{"formula": "amorphous gallium-zinc oxide (1:1 Ga:Zn)", "case": "Zn atom (neighbours O at 1.88, 1.93 and 1.99 Å; H at 1.65 Å; nearest metal Ga at 2.88 Å; 1.65 Å from the defect) at an O vacancy holding one H (charge +1; as H on metal; the missing O was bonded to 1 Ga and 2 Zn; nearest metals Zn at 2.0 Å, Ga at 2.1 Å, Zn at 2.3 Å, Ga at 2.9 Å and Ga at 3.2 Å)", "xc": "HSE06 ΔSCF on r2SCAN geometries", "remark": "not checked against measurements; a learned potential made the glass; without the cell's charged background, about 0.2 eV higher per unit of positive charge", "Zn 2p core-level binding energy shift relative to the Zn average in the defect-free film [eV]": 0.19}
{"formula": "amorphous In-Ga-Zn oxide (In:Ga:Zn = 5:1:6)", "case": "Zn atom (neighbours O at 1.93, 1.93 and 1.95 Å; H at 1.68 Å; nearest metal In at 3.15 Å; 1.68 Å from the defect) at interstitial H (charge -1; as H on metal; nearest metals Zn at 1.7 Å, In at 1.9 Å, Zn at 2.2 Å, Zn at 3.3 Å and In at 3.5 Å)", "xc": "r2SCAN ΔSCF", "remark": "not checked against measurements; a learned potential made the glass; usually not the lowest form at this charge; without the cell's charged background, about 0.2 eV higher per unit of positive charge", "Zn 2p core-level binding energy shift relative to the Zn average in the defect-free film [eV]": -0.17}
{"formula": "amorphous In-Ga-Zn oxide (In:Ga:Zn = 3:1:1)", "case": "Zn atom (neighbours O at 1.95, 2.08, 2.10 and 2.17 Å; H at 1.70 Å; nearest metal Ga at 2.82 Å; 1.7 Å from the defect) at an O vacancy with one H 2.9 Å away (charge -1; as H on metal; the missing O was bonded to 2 In, 1 Ga and 1 Zn; the metals nearest to the vacant site are In at 1.4 Å, Ga at 1.7 Å, In at 2.5 Å, Zn at 2.5 Å and In at 3.6 Å)", "xc": "HSE06 ΔSCF on r2SCAN geometries", "remark": "not checked against measurements; a learned potential made the glass; metals trap two of the electrons, and in HSE06 such forms are almost never as stable as charge +1; without the cell's charged background, about 0.2 eV higher per unit of positive charge", "Zn 2p core-level binding energy shift relative to the Zn average in the defect-free film [eV]": -0.03}
{"formula": "amorphous InGaZnO4 of low density (5.53 g/cm³)", "case": "Zn atom (neighbours O at 1.94, 1.97, 1.99 and 2.10 Å; nearest metal Zn at 2.93 Å; 3.66 Å from the defect) at interstitial H (charge +1; as a hydroxyl; nearest metals Ga at 2.3 Å, Zn at 2.3 Å, Zn at 2.7 Å, Ga at 2.8 Å and In at 3.0 Å)", "xc": "HSE06 ΔSCF on r2SCAN geometries", "remark": "not checked against measurements; a learned potential made the glass; without the cell's charged background, about 0.2 eV higher per unit of positive charge", "Zn 2p core-level binding energy shift relative to the Zn average in the defect-free film [eV]": 0.59}
{"formula": "a-HfO2 on a-In3GaZn2O8", "case": "Zn atom (bonded to 4 O at 1.86 to 2.02 Å; 2.0 Å from the defect's centre; 1.9 Å into the amorphous In3GaZn2O8 from the interface) at N on O's site with added H (charge +5; spin moment 1 μB; 1.8 Å into the amorphous In3GaZn2O8 from the interface) in a stack", "xc": "PBEsol ΔSCF on HSE06 geometries", "remark": "atoms' shifts narrowly missed their lab check; one small model of the interface; the mean of any spin-split line; includes a wider rearrangement of the stack; atoms move off their sites", "Zn 2p binding energy shift with respect to the same atom without the defect [eV]": 1.07}
{"formula": "amorphous In-Ga-Zn oxide (In:Ga:Zn = 5:1:3)", "case": "Zn atom (neighbours O at 2.00, 2.01, 2.03, 2.04 and 2.48 Å; nearest metal Zn at 2.80 Å), defect-free, quenched sample 6", "xc": "HSE06 ΔSCF on r2SCAN geometries", "remark": "not checked against measurements; a learned potential made the glass", "Zn 2p core-level binding energy shift relative to the Zn average in the defect-free film [eV]": 0.06}
{"formula": "a-InGaZnO (In:Ga:Zn = 2:1:2)", "case": "Zn atom (with a share of the trapped electrons; neighbours O at 1.95 and 2.05 Å; H at 1.69 Å; nearest metal In at 2.54 Å; 1.69 Å from the defect) at an O vacancy with one H 2.2 Å away (charge -1; as H on metal; the missing O was bonded to 2 In and 1 Zn; the metals nearest to the vacant site are Zn at 1.7 Å, In at 2.0 Å, In at 2.4 Å, Zn at 2.9 Å and Ga at 3.5 Å)", "xc": "r2SCAN ΔSCF", "remark": "not checked against measurements; a learned potential made the glass; metals trap two of the electrons, and in HSE06 such forms are almost never as stable as charge +1; without the cell's charged background, about 0.2 eV higher per unit of positive charge", "Zn 2p core-level binding energy shift relative to the Zn average in the defect-free film [eV]": 0.47}
{"formula": "a-InGaZnO (In:Ga:Zn = 1:3:2)", "case": "Zn atom (with a share of the trapped electrons; neighbours O at 1.94 and 1.97 Å; nearest metal Ga at 2.49 Å; 1.16 Å from the defect) at an O vacancy with one H 3.6 Å away (charge -1; as H on metal; the missing O was bonded to 1 Ga and 3 Zn; the metals nearest to the vacant site are Zn at 1.2 Å, Ga at 1.6 Å, Zn at 2.4 Å, Ga at 3.0 Å and Ga at 3.5 Å)", "xc": "r2SCAN ΔSCF", "remark": "not checked against measurements; a learned potential made the glass; metals trap two of the electrons, and in HSE06 such forms are almost never as stable as charge +1; without the cell's charged background, about 0.2 eV higher per unit of positive charge", "Zn 2p core-level binding energy shift relative to the Zn average in the defect-free film [eV]": 0.33}
{"formula": "amorphous gallium-zinc oxide (5:1 Ga:Zn)", "case": "Zn atom (neighbours O at 1.93, 1.95 and 1.97 Å; H at 1.64 Å; nearest metal Ga at 2.92 Å; 1.64 Å from the defect) at an O vacancy with one H 2.2 Å away (charge -1; as H on metal; the missing O was bonded to 2 Ga and 1 Zn; the metals nearest to the vacant site are Ga at 1.4 Å, Ga at 1.6 Å, Zn at 2.4 Å, Ga at 2.7 Å and Zn at 3.1 Å)", "xc": "LAK ΔSCF on r2SCAN geometries", "remark": "not checked against measurements; a learned potential made the glass; metals trap two of the electrons; without the cell's charged background, about 0.2 eV higher per unit of positive charge", "Zn 2p core-level binding energy shift relative to the Zn average in the defect-free film [eV]": -0.26}
{"formula": "amorphous gallium-zinc oxide (1:5 Ga:Zn)", "case": "Zn atom (with a share of the trapped electrons; neighbours O at 1.99, 2.00 and 2.19 Å; nearest metal Ga at 2.44 Å; 1.75 Å from the defect) at an O vacancy (charge 0; the missing O was bonded to 1 Ga and 3 Zn; nearest metals Ga at 1.6 Å, Zn at 1.7 Å, Zn at 2.6 Å, Zn at 2.8 Å and Ga at 3.2 Å)", "xc": "r2SCAN ΔSCF", "remark": "not checked against measurements; a learned potential made the glass", "Zn 2p core-level binding energy shift relative to the Zn average in the defect-free film [eV]": 0.10}
{"formula": "a-InGaZnO (In:Ga:Zn = 1:4:1)", "case": "Zn atom (neighbours O at 1.88, 1.97, 2.01 and 2.09 Å; nearest metal Zn at 2.83 Å), defect-free, melt-quenched sample 4", "xc": "r2SCAN ΔSCF", "remark": "not checked against measurements; a learned potential made the glass", "Zn 2p core-level binding energy shift relative to the Zn average in the defect-free film [eV]": -0.10}
{"formula": "amorphous In-Zn oxide (In:Zn = 1:2)", "case": "Zn atom (neighbours O at 1.92, 1.97, 2.20 and 2.48 Å; H at 1.66 Å; nearest metal Zn at 2.75 Å; 1.66 Å from the defect) at an O vacancy holding one H (charge +1; as H on metal; the missing O was bonded to 5 Zn; nearest metals Zn at 1.9 Å, Zn at 2.0 Å, Zn at 2.1 Å, Zn at 2.4 Å and Zn at 2.5 Å)", "xc": "HSE06 ΔSCF on r2SCAN geometries", "remark": "not checked against measurements; a learned potential made the glass; without the cell's charged background, about 0.2 eV higher per unit of positive charge", "Zn 2p core-level binding energy shift relative to the Zn average in the defect-free film [eV]": 0.25}
{"formula": "amorphous In-Ga-Zn oxide (In:Ga:Zn = 1:2:1)", "case": "Zn atom (neighbours O at 1.90, 2.00, 2.01 and 2.08 Å; nearest metal Ga at 2.79 Å; 2.09 Å from the defect) at an O vacancy (charge +2; the missing O was bonded to 1 In and 2 Zn; nearest metals Zn at 2.0 Å, In at 2.0 Å, Zn at 2.1 Å, Ga at 3.5 Å and In at 3.7 Å)", "xc": "LAK ΔSCF on r2SCAN geometries", "remark": "not checked against measurements; a learned potential made the glass; includes a lasting rearrangement of the glass; without the cell's charged background, about 0.2 eV higher per unit of positive charge", "Zn 2p core-level binding energy shift relative to the Zn average in the defect-free film [eV]": 0.90}
{"formula": "amorphous gallium-zinc oxide (2:1 Ga:Zn)", "case": "Zn atom (with a share of the trapped electrons; neighbours O at 1.91, 2.00 and 2.35 Å; nearest metal Zn at 2.31 Å; 2.58 Å from the defect) at interstitial H (charge -1; as a hydroxyl; nearest metals Ga at 2.5 Å, Zn at 2.5 Å, Zn at 2.5 Å, Zn at 2.6 Å and Ga at 2.7 Å)", "xc": "LAK ΔSCF on r2SCAN geometries", "remark": "not checked against measurements; a learned potential made the glass; metals trap two of the electrons; includes a lasting rearrangement of the glass; without the cell's charged background, about 0.2 eV higher per unit of positive charge", "Zn 2p core-level binding energy shift relative to the Zn average in the defect-free film [eV]": -0.63}
{"formula": "a-InGaZnO (In:Ga:Zn = 1:3:6)", "case": "Zn atom (neighbours O at 1.88, 1.90 and 1.93 Å; nearest metal Zn at 2.84 Å; 2.27 Å from the defect) at an O vacancy (charge +2; the missing O was bonded to 1 Ga and 2 Zn; nearest metals Zn at 2.3 Å, Zn at 2.4 Å, Zn at 2.9 Å, Ga at 3.0 Å and Ga at 3.1 Å)", "xc": "HSE06 ΔSCF on r2SCAN geometries", "remark": "not checked against measurements; a learned potential made the glass; includes a lasting rearrangement of the glass; without the cell's charged background, about 0.2 eV higher per unit of positive charge", "Zn 2p core-level binding energy shift relative to the Zn average in the defect-free film [eV]": 0.74}
{"formula": "amorphous indium-zinc oxide (1:5 In:Zn)", "case": "Zn atom (neighbours O at 1.97, 1.98 and 2.01 Å; H at 1.58 Å; nearest metal Zn at 2.72 Å; 1.58 Å from the defect) at interstitial H (charge -1; as H on metal; nearest metals Zn at 1.6 Å, Zn at 1.8 Å, Zn at 2.2 Å, Zn at 3.3 Å and Zn at 3.3 Å)", "xc": "r2SCAN ΔSCF", "remark": "not checked against measurements; a learned potential made the glass; usually not the lowest form at this charge; includes a lasting rearrangement of the glass; without the cell's charged background, about 0.2 eV higher per unit of positive charge", "Zn 2p core-level binding energy shift relative to the Zn average in the defect-free film [eV]": 0.08}
{"formula": "a-InGaZnO (In:Ga:Zn = 1:1:4)", "case": "Zn atom (with a share of the trapped electrons; neighbours O at 1.95, 2.03 and 2.05 Å; nearest metal Ga at 2.41 Å; 2.92 Å from the defect) at an O vacancy holding one H (charge -1; as H on metal; the missing O was bonded to 2 Ga and 2 Zn; nearest metals Zn at 1.3 Å, Ga at 1.9 Å, Ga at 2.4 Å, Zn at 2.5 Å and Zn at 2.9 Å)", "xc": "r2SCAN ΔSCF", "remark": "not checked against measurements; a learned potential made the glass; metals trap two of the electrons, and in HSE06 such forms are almost never as stable as charge +1; without the cell's charged background, about 0.2 eV higher per unit of positive charge", "Zn 2p core-level binding energy shift relative to the Zn average in the defect-free film [eV]": -0.10}
{"formula": "gallium phosphide GaP", "case": "Zn–N defect pair (Zn_Ga–N_P), charge -1, atom: Zn with 1 N at 2.13 Å and 3 P at 2.41 Å, part of the defect", "xc": "HSE06 ΔSCF on r2SCAN geometries", "remark": "such values missed their lab check, which had only other elements; one k-point can split like atoms by about 0.3 eV", "Zn 2p core-level shift with respect to Zn_Ga in the -1 charge state [eV]": 0.15}
{"formula": "amorphous indium-zinc oxide (1:3 In:Zn)", "case": "Zn atom (neighbours O at 1.99, 2.00 and 2.02 Å; H at 1.55 Å; nearest metal Zn at 2.93 Å; 1.55 Å from the defect) at interstitial H (charge -1; as H on metal; nearest metals Zn at 1.5 Å, Zn at 1.8 Å, Zn at 2.1 Å, Zn at 2.7 Å and Zn at 3.1 Å)", "xc": "r2SCAN ΔSCF", "remark": "not checked against measurements; a learned potential made the glass; usually not the lowest form at this charge; without the cell's charged background, about 0.2 eV higher per unit of positive charge", "Zn 2p core-level binding energy shift relative to the Zn average in the defect-free film [eV]": -0.06}
{"formula": "amorphous indium-zinc oxide (1:1 In:Zn)", "case": "Zn atom (neighbours O at 1.99, 2.01, 2.03 and 2.08 Å; nearest metal Zn at 2.96 Å; 2.26 Å from the defect) at interstitial H (charge +1; as a hydroxyl; nearest metals Zn at 2.3 Å, Zn at 2.3 Å, Zn at 2.6 Å, In at 2.6 Å and In at 2.8 Å)", "xc": "LAK ΔSCF on r2SCAN geometries", "remark": "not checked against measurements; a learned potential made the glass; without the cell's charged background, about 0.2 eV higher per unit of positive charge", "Zn 2p core-level binding energy shift relative to the Zn average in the defect-free film [eV]": 0.49}
{"formula": "zinc-blende GaAs", "sg": "F-43m", "case": "Si on Ga's site next to Zn on Ga's site, charge 0, atom: Zn with 4 As at 2.43 to 2.48 Å, part of the defect", "xc": "PBEsol ΔSCF on r2SCAN geometries", "remark": "such values missed their lab check, which had only other elements; one k-point can split like atoms by about 0.3 eV", "Zn 2p core-level shift with respect to Zn_Ga in the -1 charge state [eV]": 0.27}
{"formula": "amorphous indium-zinc oxide (2:1 In:Zn)", "case": "Zn atom (with a share of the trapped electrons; neighbours O at 1.97, 2.07 and 2.14 Å; nearest metal In at 2.60 Å; 1.72 Å from the defect) at an O vacancy (charge 0; the missing O was bonded to 1 In and 2 Zn; nearest metals Zn at 1.7 Å, In at 1.8 Å, Zn at 2.4 Å, In at 3.5 Å and In at 3.5 Å)", "xc": "r2SCAN ΔSCF", "remark": "not checked against measurements; a learned potential made the glass; includes a lasting rearrangement of the glass", "Zn 2p core-level binding energy shift relative to the Zn average in the defect-free film [eV]": 0.30}
{"formula": "a-Al2O3 on a-InGaZnO4", "case": "Zn atom (bonded to 4 O at 1.96 to 2.07 Å; 2.4 Å from the defect's centre; 6.9 Å into the amorphous InGaZnO4 from the interface) at an O vacancy with added F (charge +1; 6.0 Å into the amorphous InGaZnO4 from the interface) in a stack", "xc": "HSE06 ΔSCF", "remark": "atoms' shifts narrowly missed their lab check; one small model of the interface; includes a wider rearrangement of the stack", "ΔEB(Zn 2p) referenced to the average line position inside the a-InGaZnO4 layer without the defect [eV]": -0.20}
{"formula": "amorphous gallium-zinc oxide (1:2 Ga:Zn)", "case": "Zn atom (with a share of the trapped electrons; neighbours O at 1.93, 2.03 and 2.07 Å; nearest metal Zn at 2.40 Å; 1.83 Å from the defect) at an O vacancy (charge 0; the missing O was bonded to 1 Ga and 3 Zn; nearest metals Zn at 1.7 Å, Zn at 1.8 Å, Zn at 1.9 Å, Ga at 3.0 Å and Zn at 3.2 Å)", "xc": "r2SCAN ΔSCF", "remark": "not checked against measurements; a learned potential made the glass; includes a lasting rearrangement of the glass", "Zn 2p core-level binding energy shift relative to the Zn average in the defect-free film [eV]": -0.15}
{"formula": "a-InGaZnO (In:Ga:Zn = 4:1:1)", "case": "nearest metal to an H on metal at interstitial H (charge -1)", "xc": "LAK ΔSCF on r2SCAN geometries", "remark": "not checked against measurements; a learned potential made the glass; without the cell's charged background, about 0.2 eV higher per unit of positive charge; some sites include a lasting rearrangement of the glass; most sites probably have a lower form", "Zn 2p ⟨ΔEb⟩ over 10 Zn sites (zero at the mean Zn binding energy of the film without defects) [eV]": -0.01, "ΔEB(Zn 2p) relative to the Zn average in the defect-free film (minimum of 10 Zn sites) [eV]": -0.32, "maximum ΔEB(Zn 2p) over 10 Zn-occupied sites, referenced to the mean for Zn in the defect-free film [eV]": 0.34, "mean Zn 2p binding-energy shift of the 7 sites coordinated by 3 O and 1 H, referenced to the mean for Zn in the defect-free film [eV]": -0.08, "mean Zn 2p binding-energy shift of the 3 sites coordinated by 4 O and 1 H, referenced to the mean for Zn in the defect-free film [eV]": 0.16}
{"formula": "a-Al2O3 on a-InGaZn4O7", "case": "Zn atom (bonded to 3 O at 1.97 to 2.08 Å and 1 Zn at 2.51 Å; 1.7 Å from the defect's centre; 2.2 Å into the amorphous InGaZn4O7 from the interface) at an O vacancy (charge 0; 1.4 Å into the amorphous InGaZn4O7 from the interface) in a stack", "xc": "HSE06 ΔSCF", "remark": "atoms' shifts narrowly missed their lab check; one small model of the interface", "ΔEB(Zn 2p) referenced to the average line position inside the a-InGaZn4O7 layer without the defect [eV]": -0.04}
{"formula": "amorphous SiO2 on amorphous InGaZnO4", "case": "Zn atom (bonded to 3 O at 1.90 to 2.07 Å and 1 N at 2.00 Å; bonded to the added N; 1.1 Å into the amorphous InGaZnO4 from the interface) at an O vacancy with added N (charge -1; at the interface) in a stack", "xc": "r2SCAN ΔSCF on HSE06 geometries", "remark": "atoms' shifts narrowly missed their lab check; one small model of the interface; includes a wider rearrangement of the stack", "Zn 2p binding energy shift with respect to the same atom without the defect [eV]": -0.37}
{"formula": "amorphous In-Ga-Zn oxide (In:Ga:Zn = 2:3:1)", "case": "Zn atom (with a share of the trapped electrons; neighbours O at 2.04, 2.05 and 2.29 Å; nearest metal Ga at 2.54 Å; 1.56 Å from the defect) at an O vacancy with one H 2.5 Å away (charge -1; as H on metal; the missing O was bonded to 2 Ga and 1 Zn; the metals nearest to the vacant site are Ga at 1.4 Å, Zn at 1.6 Å, Ga at 2.9 Å, Ga at 3.4 Å and Zn at 3.4 Å)", "xc": "HSE06 ΔSCF on r2SCAN geometries", "remark": "not checked against measurements; a learned potential made the glass; metals trap two of the electrons, and in HSE06 such forms are almost never as stable as charge +1; without the cell's charged background, about 0.2 eV higher per unit of positive charge", "Zn 2p core-level binding energy shift relative to the Zn average in the defect-free film [eV]": 0.05}
{"formula": "a-HfO2 on a-InGaZn4O7", "case": "Zn atom (bonded to 2 O at 2.07 to 2.19 Å and 1 Hf at 3.23 Å; 1.7 Å from the defect's centre; 1.9 Å into the amorphous HfO2 from the interface) at an O vacancy (charge 0; 3.1 Å into the amorphous HfO2 from the interface) in a stack", "xc": "HSE06 ΔSCF", "remark": "atoms' shifts narrowly missed their lab check; one small model of the interface; includes a wider rearrangement of the stack; includes this model's interface dipole", "ΔEB(Zn 2p) referenced to the average line position inside the a-InGaZn4O7 layer without the defect [eV]": -0.74}
{"formula": "amorphous Al2O3 on amorphous In3GaZn2O8", "case": "Zn atom (bonded to 4 O at 1.90 to 2.12 Å; 4.5 Å from the defect's centre; 3.6 Å into the amorphous In3GaZn2O8 from the interface) at an O vacancy (charge 0; 1.1 Å into the amorphous In3GaZn2O8 from the interface) in a stack", "xc": "PBEsol ΔSCF on HSE06 geometries", "remark": "atoms' shifts narrowly missed their lab check; one small model of the interface; includes a wider rearrangement of the stack; atoms move off their sites", "Zn 2p binding energy shift with respect to the same atom without the defect [eV]": -0.07, "initial-state contribution to the Zn 2p core-level shift relative to the same atom without the defect [eV]": 0.04, "final-state term of ΔEB(Zn 2p) relative to the same atom in the defect-free model [eV]": -0.11}